Calculated properties

r2SCAN+rVV10 gives atomic Cl adsorbed on a free monolayer of h-BN (coverage 0.74 per nm²) a shortest bond length between an Cl atom of the adsorbate and an N atom of the surface of 2.54 Å.